Computed values

Q: What does G₀W₀@r2SCAN give for Al4Pt (C2/m, no. 12) (start: r²SCAN)?
A: The G0W0 electron lifetime at 2 eV is 15.2 fs, the λ_IMFP of electrons at an energy of 2 eV (G0W0) is 9.7 nm, the τ_h at 2 eV (G₀W₀) is 18.0 fs, the hot-hole inelastic mean free path λ_h at 2 eV from one-shot GW is 12.5 nm and the λ_IMFP of electrons at an energy of 5 eV (G0W0) is 2.2 nm.

Task: estimate the G₀W₀@r2SCAN result for Sn3AgCa3 (C2/m, no. 12).
Answer: G0W0 electron lifetime at 2 eV 7.3 fs, λ_IMFP of electrons at an energy of 2 eV (G0W0) 1.8 nm, λ_IMFP of electrons at an energy of 5 eV (G0W0) 0.4 nm, τ_h at 2 eV (G₀W₀) 4.0 fs and hot-hole inelastic mean free path λ_h at 2 eV from one-shot GW 1.5 nm

Task: estimate the G₀W₀@r2SCAN result for Cu5Te4 (P-3m1, no. 164) (start: r²SCAN).
Answer: G0W0 electron lifetime at 2 eV 8.3 fs, λ_IMFP of electrons at an energy of 2 eV (G0W0) 3.7 nm, τ_h at 2 eV (G₀W₀) 4.8 fs, hot-hole inelastic mean free path λ_h at 2 eV from one-shot GW 0.8 nm and λ_IMFP of electrons at an energy of 5 eV (G0W0) 1.9 nm

Q: What does G₀W₀@r2SCAN give for Zn2AuAg (I-4m2, no. 119)?
A: The G0W0 electron lifetime at 2 eV is 22.0 fs, the λ_IMFP of electrons at an energy of 2 eV (G0W0) is 26.6 nm, the λ_IMFP of electrons at an energy of 5 eV (G0W0) is 5.8 nm, the τ_h at 2 eV (G₀W₀) is 14.5 fs and the hot-hole inelastic mean free path λ_h at 2 eV from one-shot GW is 16.5 nm.

Task: estimate the G₀W₀@r2SCAN result for Ti6HfSc2 (P6/mmm, no. 191) (start: r²SCAN).
Answer: G0W0 electron lifetime at 2 eV 4.9 fs, λ_IMFP of electrons at an energy of 2 eV (G0W0) 0.9 nm, τ_h at 2 eV (G₀W₀) 1.9 fs, hot-hole inelastic mean free path λ_h at 2 eV from one-shot GW 0.5 nm and λ_IMFP of electrons at an energy of 5 eV (G0W0) 0.2 nm

Q: What does G₀W₀@r2SCAN give for C40 TaSi2 (P6222, no. 180)?
A: The G0W0 electron lifetime at 2 eV is 16.4 fs, the λ_IMFP of electrons at an energy of 2 eV (G0W0) is 5.4 nm, the λ_IMFP of electrons at an energy of 5 eV (G0W0) is 1.3 nm, the τ_h at 2 eV (G₀W₀) is 14.2 fs and the hot-hole inelastic mean free path λ_h at 2 eV from one-shot GW is 4.5 nm.

Q: What does G₀W₀@r2SCAN give for RhFe3 (Fm-3m, no. 225) (start: r²SCAN)?
A: The G0W0 electron lifetime at 2 eV is 5.7 fs, the λ_IMFP of electrons at an energy of 2 eV (G0W0) is 1.8 nm, the τ_h at 2 eV (G₀W₀) is 6.6 fs, the hot-hole inelastic mean free path λ_h at 2 eV from one-shot GW is 1.4 nm, the λ_IMFP of electrons at an energy of 5 eV (G0W0) is 1.1 nm and the ratio of majority-spin to minority-spin electron inelastic mean free paths at 2 eV (G0W0) is 16.0.

Task: estimate the G₀W₀@r2SCAN result for YTe3 (Cmcm).
Answer: G0W0 electron lifetime at 2 eV 17.2 fs, λ_IMFP of electrons at an energy of 2 eV (G0W0) 11.1 nm, λ_IMFP of electrons at an energy of 5 eV (G0W0) 2.1 nm, τ_h at 2 eV (G₀W₀) 7.6 fs and hot-hole inelastic mean free path λ_h at 2 eV from one-shot GW 3.2 nm